Within r2SCAN+rVV10, a (100)-oriented surface of monoclinic W$_2$Re$_3$O$_2$N$_8$H$_5$ in Cm (remark: may be polar) is found to have a surface energy γ of 5.22 J/m^2.
A (112)-oriented surface of orthorhombic La$_3$AlC in Imma was studied in DFT-r2SCAN, where its electron work function equals 2.73 eV.
Within DFT-PBEsol, NaCaMgCo2Ge2 in P4/nmm is found to have a magnetic moment per atom of 0.00 μ_B/atom.
orthorhombic HfNiB$_2$ in Cmcm (compare: mixture) was studied in LDA against the same mixture relaxed again, where its ΔE$_{LDA}$ vs. competing-phase mixture equals 53 meV atom⁻¹.
Within RPBE, the (116) surface of Mg5RhPd5Pb in I-4m2 is found to have a DFT (RPBE) adsorption energy for H* of -0.53 eV.
Within DFT-r2SCAN, trigonal NiHg$_3$ in P$\bar{3}$m1 is found to have an average volume per atom of 21.6 Å3/atom.
A (100)-oriented surface of cubic Cu$_6$TaO$_8$Cl in Fm$\bar{3}$m was studied in r2SCAN+U+rVV10, where its VBM depth below vacuum equals 6.07 eV.
Within r2SCANh, NaCu5S3 in Cmcm is found to have a magnetic moment per atom of 0.00 μ_B/atom.
cubic Ag$_3$TaTe$_4$ in P$\bar{4}$3m was studied in r2SCAN+rVV10, where its modulus of elasticity in shear equals 11 GPa and its elastic modulus equals 27 GPa.
Within DFT-r2SCAN, a (001)-oriented surface of tetragonal Ta$_2$WAu in P4/nmm is found to have an E$_{ad}$ (intact H$_2$O, r2SCAN) of -0.25 eV.
trigonal Hf$_2$TeSe$_3$ in P$\bar{3}$m1 was studied in DFT-r2SCAN, where its electronic part of the relative permittivity at the r²SCAN level equals 11.88.
Within DD-r2SCANH with spin-orbit coupling, orthorhombic Li$_2$ZnGeSe$_2$S$_2$ in Pmn2$_1$ is found to have an E$_g$^dir − E$_g$ (DD-r2SCANH) of 0.00 eV.
Ta4BC3 in Pm-3m was studied in DFT-r2SCAN, where its mass density equals 14.14 g/cc, its decomposition energy ΔE$_d$ (compound minus competing phases) equals 29 meV atom⁻¹, its cohesive energy equals 8.32 eV per atom and its density of states at the Fermi energy equals 0.28 per eV per atom.
Within DFT-HSE06, tetragonal ScHf$_2$TaCo$_4$Sb$_4$ in P$\bar{4}$2m is found to have a theoretical VBM–CBM gap of 1.47 eV.
rhombohedral Zn$_3$Ga$_3$O$_8$ in R$\bar{3}$m was studied in DFT-r2SCAN, where its mass density equals 6.09 g/cc, its decomposition energy ΔE$_d$ (compound minus competing phases) equals 62 meV atom⁻¹, its cohesive energy equals 4.35 eV per atom and its density of states at the Fermi energy equals 0.17 per eV per atom.
Within DFT-r2SCAN, interstitial He in HfAs2O7 in C2 is found to have a M$_{tot}$(host cell + one He atom) − M$_{tot}$(host cell) of 0.00 Bohr magnetons.
Within DFT-r2SCAN, tetragonal Ba$_2$IF$_3$ in P4/nmm is found to have a bulk elastic modulus of 25 GPa.
A (310)-oriented surface of cubic Cd$_3$ZnTe$_4$ in P$\bar{4}$3m was studied in DFT-r2SCAN (remark: perhaps lowered by a distortion), where its surface energy γ equals 0.37 J/m^2.
orthorhombic W$_6$MoReSi$_{16}$ in Pmma was studied in DFT-r2SCAN, where its magnetic moment per atom equals 0.00 μ_B/atom.
Within DFT-r2SCAN, Ti9O17 in C2/m is found to have a bulk elastic modulus of 146 GPa.
Within r2SCAN+rVV10, trigonal Rb$_2$Ni$_9$In$_7$ in P$\bar{3}$m1 is found to have a largest {hkl} Wulff area fraction of 78 % and an elongation of the Wulff shape of 1.
Within DFT-r2SCAN, rhombohedral Sr$_4$HfIr$_2$TaO$_{12}$ in R$\bar{3}$ is found to have a magnetic moment per atom of 0.05 μ_B/atom.
Within DFT-r2SCAN, a (121)-oriented surface of tetragonal YSn$_4$ in I4/m is found to have an electron work function of 3.89 eV.
rhombohedral LiAgF$_6$ in R$\bar{3}$ was studied in DFT-HSE06, where its theoretical VBM–CBM gap equals 3.36 eV.